According to HSE06, Al3AgEu in I4mm, tetragonal has a bulk modulus B0 of 63 GPa.

At the PBEsol level, ordered BeHg0.5Zn0.5Se0.5Te1.5 in Pmm2, orthorhombic shows a bulk modulus B0 of 56 GPa.

According to PET-OMat-S (machine-learned potential), ordered CdS0.5Te0.5 in Pmc2_1, orthorhombic has a bulk modulus B0 of 42 GPa.

At the r²SCAN level, In3LiCo4 in P4/mmm, tetragonal shows a bulk modulus B0 of 108 GPa.

At the SevenNet-0 (machine-learned potential) level, AgLa2P2O in C2/m, monoclinic shows a bulk modulus B0 of 79 GPa.

According to r²SCAN, PdSr3Ca in I4mm, tetragonal has a bulk modulus B0 of 17 GPa.

At the PET-OMat-S (machine-learned potential) level, ordered Sr0.5Ca0.5CoIn4 in Pmm2, orthorhombic shows a bulk modulus B0 of 53 GPa.

At the PBEsol level, KHBr2 in I4/mcm, tetragonal shows a bulk modulus B0 of 13 GPa.

At the SevenNet-l3i5 (machine-learned potential) level, MoCo3Si2 in P4/mmm (on the lattice of MoRu3Si2) shows a bulk modulus B0 of 62 GPa.

At the r²SCAN level, Au2Ag6Sb in Immm shows a bulk modulus B0 of 101 GPa.

According to PBEsol, Hf5Ga4 in P63/mcm has a bulk modulus B0 of 125 GPa.

According to HSE06, Ca2WTiO6 in C2/m has a bulk modulus B0 of 195 GPa.

At the PBEsol level, Nb7Mo3 in C2/m, monoclinic shows a bulk modulus B0 of 210 GPa.

At the PET-OMat-S (machine-learned potential) level, ordered CdS0.625Se0.25Te0.125 in P3m1, trigonal shows a bulk modulus B0 of 48 GPa.

At the PET-MAD-S 1.6 (machine-learned potential) level, ordered YTe0.5S0.5 in R-3m, rhombohedral shows a bulk modulus B0 of 71 GPa.

According to MACE-MPA-0 (machine-learned potential), CrCsTe2 in R3m, rhombohedral has a bulk modulus B0 of 31 GPa.